Calculated properties

H_i in amorphous InGaZnO4 with a low mass density of 4.75 g/cm³ (sample-averaged, E_F = CBM, ½H2 reference) was studied in DD-PBE0 (remark: a learned potential made the glass; the activation energy is too high, to judge by measurements), where its E_form,min + E_mig (long-range), charge +1 equals 1.12 eV.

Within r2SCAN+rVV10, MeOH adsorbed on bare amorphous HfO2 (coverage 0.84 per nm², intact) (remark: one small patch, and a learned potential made the glass; at best metastable, as a reacted form is lower in r2SCAN+rVV10) is found to have a surface preparation energy (distortion to the adsorption geometry) of 0.42 eV, an energy cost of distorting the adsorbate from its free geometry to its adsorbed geometry of 0.08 eV, an interaction energy between the deformed adsorbate and the deformed surface of -2.33 eV, an E_ads,nl (nonlocal dispersion part of the adsorption energy) of -0.22 eV, a ΔZPE of adsorption of 0.06 eV and a top harmonic vibrational wavenumber of the adsorbate of 3166 1/cm.

Within r2SCAN, a pair made of N incorporated on the O sublattice and Al incorporated on the Y sublattice in cubic yttria in Ia-3 (charge +2, C1 symmetry, atom: the defect's Al, with 3 O and 1 N as neighbours) is found to have an Einstein frequency along the stiffest axis (all other atoms fixed) of 525 1/cm, a single-atom vibrational frequency along the axis of intermediate stiffness with all other atoms frozen of 478 1/cm and a lowest principal Einstein frequency of the atom with the rest of the lattice held fixed of 416 1/cm.

An In atom (bonded to 6 O at 2.12 to 2.28 Å) in amorphous oxide of In and Zn in the atomic ratio 5:1 (non-defective cell, melt-quench realization 5) was studied in r2SCAN (remark: such values missed their lab check, which had only other elements; a learned potential made the glass), where its C_Q(¹¹⁵In) equals 170 MHz and its quadrupolar asymmetry equals 0.63.

An F atom (bonded to Mo; F-Mo 1.83 Å; one of 2 alike) of intact adsorbed MoF6 on clean wurtzite ZnO(10-10) (adsorbate coverage of 0.75 per nm²) was studied in r2SCAN on r2SCAN+rVV10 geometries (remark: at best metastable, as a reacted form is lower; a bond of the surface opens), where its ground-state Bader charge of F equals -0.53 e.

MoO2Br2 on C2H5-precovered Mo(110) (3.6 C2H5/nm²) (A = 1.12 nm²) was studied in rev-vdW-DF2 (remark: the layer rearranges into a higher form than its reference, and a lower one may exist), where its r_max(Mo–O), adsorbate-internal bonds equals 2.20 angstrom.

Within PBEsol, substitutional Cl on the Al sublattice at the Al3Sc(111)/N-terminated wurtzite AlN(000-1) coincidence interface (one solute per 1.16 nm² of interface, lattice-matched at 4:13 surface cells with a 13.9° twist, mismatch strain of 3.2% and 3.2% taken up by AlN) (remark: not checked against measurements; an idealized interface, with no sites tried inside the AlN; the solute relaxes over 1 Å off that site) is found to have an E_seg at the most stable segregation site, relative to a substitutional site in bulk Al3Sc (negative if bound) of -1.90 eV.

Within transition-state theory on PBEsol with r2SCAN+rVV10's prefactor, a Mg monomer on bare AlN(10-10) (remark: the same calculation in r2SCAN+rVV10 missed its lab check on barriers) is found to have a rate constant k_hop(25 °C) per path, easiest direction of 3.4e+10 s⁻¹ and a rate constant k_hop(100 °C) per path, easiest direction of 8.7e+10 s⁻¹.

Ni(Me-amd)2 adsorbed on Al/Ni-terminated NiAl(110) precovered with 5.5 C2H5 per nm² (1.64 nm² cell, Me-amd: N,N'-dimethylacetamidinate) was studied in RPBE//rev-vdW-DF2 (remark: the same calculation in rev-vdW-DF2 missed its lab check on clean surfaces; the layer rearranges into a lower form than its reference; it binds differently on the clean surface), where its change in adsorption energy relative to the clean surface (positive = weaker binding) equals 1.43 eV.

The etch step (*Ge)2GeBr2 + Br(g) → (*Ge)GeBr3 + *Ge• (Br• breaking the Ge-Ge back bond; once the site has reacted with 1 HBr) on Ge(100) 2×1 with both atoms of every dimer bearing one H (cell area 1.28 nm²) was studied in r2SCAN+rVV10 (remark: not checked against measurements; the path was followed in a higher electronic state; without the halogen atom's spin-orbit coupling), where its reaction energy ΔE_r from the isolated reactants to the product equals -1.34 eV.

Within harmonic transition-state theory on optB88-vdW//rev-vdW-DF2, the reaction Ir(EtCp)(chd)* + O* → Ir(cyclo[CH2CHCHCHCHCH])(EtCp)* + OH* on Ir(211) precovered with 7.7 O per nm² (1.82 nm² cell, chd: 1,3-cyclohexadiene) (remark: the same calculation in rev-vdW-DF2 missed its lab check on clean surfaces' barriers; an adsorbate's ring lies on the surface, and has nearly left its metal; may be too fast, as any rise to the separated fragments isn't counted) is found to have a log10 of the forward rate constant in s⁻¹ at 200 °C, per site at unit coverages of 2.0, a log10 of the forward rate constant in s⁻¹ at 300 °C, per site at unit coverages of 4.0 and a log10 of the forward rate constant in s⁻¹ at 400 °C, per site at unit coverages of 5.3.

Within r2SCAN, an O atom (bonded to 1 In, 2 Ga and 1 Zn; 3.51 Å from the defect) at an O vacancy holding one H (charge +1; as H on metal; the missing O was bonded to 1 In and 2 Zn; nearest metals Zn at 1.9 Å, In at 1.9 Å, Zn at 1.9 Å, Ga at 3.5 Å and Ga at 3.7 Å) in a-InGaZnO (In:Ga:Zn = 1:2:1) (remark: such values missed their lab check; a learned potential made the glass; includes a lasting rearrangement of the glass) is found to have a ¹⁷O C_Q of -2.08 MHz and a quadrupolar asymmetry of 0.68.

The recoil ejection of SiF3 from the surface of H-terminated Si(100)-(2×1) (one H per dimer atom) after addition of 5.1 HF per nm² (single trajectory, recoil energy 5.412 eV, whole SiF3 group kicked along the outward surface normal, 1 Si–Si bond to the surface, group's Si atom 1.48 Å below the topmost atom, 1.18 nm² cell, 0 K) was studied in r2SCAN molecular dynamics, where its height gain of the SiF3 after 14.8 fs equals 0.51 angstrom, its height gain of the SiF3 after 31.3 fs equals 1.03 angstrom, its height gain of the SiF3 after 49.3 fs equals 1.52 angstrom, its height gain of the SiF3 after 71.8 fs equals 2.03 angstrom, its height gain of the SiF3 after 100.3 fs equals 2.50 angstrom and its height gain of the SiF3 after 164.8 fs equals 3.01 angstrom.

An O atom (of a hydroxyl; neighbours Ga at 1.88 Å (which has 4 O), In at 2.10 Å (6 O); H at 0.974 Å; 0.97 Å from the defect) at interstitial H (charge -1; as a hydroxyl; nearest metals Ga at 2.5 Å, Ga at 2.6 Å, In at 2.8 Å, Ga at 2.8 Å and Ga at 3.6 Å) in a-InGaZnO (In:Ga:Zn = 1:4:1) was studied in r2SCAN ΔSCF (remark: a learned potential made the glass; metals trap two of the electrons, and in HSE06 such forms are almost never as stable as charge +1; without the cell's charged background, about 0.2 eV higher per unit of positive charge), where its O 1s BE shift vs. mean O BE of the defect-free film equals 1.01 eV.

Within LAK on r2SCAN geometries, a Zn atom (bonded to 4 O; 2.99 Å from the defect) at two interstitial H from a split H2 (charge 0; as one H on metal and a hydroxyl; the metals nearest to either H are Zn at 1.6 Å, Zn at 2.3 Å, Zn at 2.4 Å, Zn at 2.4 Å and Zn at 2.6 Å) in amorphous oxide of In and Zn in the atomic ratio 1:3 (remark: such values missed their lab check; a learned potential made the glass) is found to have a QCC C_Q for Zn-67 of -16.2 MHz.

Within HSE06-D3(BJ)//r2SCAN+rVV10, the etch step (*C)SiF3 + HF(g) + H2O(g) → *CH + H2O(g) + SiF4(g) (HF breaking the last Si-C back bond, with H2O as the proton's relay; once the site has reacted with 2 HF) on 4H-SiC(0001) with a single hydrogen atom chemisorbed on each first-layer Si atom (in-plane cell area of 0.98 nm²) (remark: r2SCAN+rVV10 missed its lab check on barriers; a barrierless path may exist; a higher saddle may lie on the way; a lower path may exist; on the hexagonally stacked one of this polytype's two terraces; the saddle covers only a later part of the step) is found to have an activation energy E_a with respect to the adsorbed reactant state of 1.49 eV and an E_TS (relative to separated reactants) of 0.78 eV.